Formula  Space group  Functional  Hole conductivity effective mass (directional harmonic mean) [m_e]
RbCsH2Se2  No. 6  GGA-PBEsol  0.828